Task: estimate the DFT-HSE06 result for interstitial O near the interface of orthorhombic Hf0.5Zr0.5O2(100) on amorphous SiO2 (1.2 Å into the amorphous SiO2 from interface 1, bonded to 1 O + 1 Si at charge +2, bonded to 1 Hf + 1 Si at charge -2) (remark: one site in one model; not converged with the cell's size; this method missed its lab check).
Answer: transition level above valence band of orthorhombic Hf0.5Zr0.5O2 (0/-2) 2.35 eV, transition level below conduction band of orthorhombic Hf0.5Zr0.5O2 (0/-2) 3.22 eV, transition level above valence band of amorphous SiO2 (0/-2) 2.89 eV and transition level below conduction band of amorphous SiO2 (0/-2) 4.59 eV

Q: What does HISS give for an O vacancy in the interfacial region of orthorhombic Hf<sub>0.5</sub>Zr<sub>0.5</sub>O<sub>2</sub>(100) on amorphous Al<sub>2</sub>O<sub>3</sub> (mixed Al/Hf/Zr coordination (2/1/1), 0.1 Å inside a-Al<sub>2</sub>O<sub>3</sub> from interface 2) (remark: one site in one model; a metastable level in HSE06; a lower structure may be missing; the same calculation in HSE06 missed its lab check)?
A: The transition level above valence band of orthorhombic Hf0.5Zr0.5O2 (+2/+1) is 5.12 eV.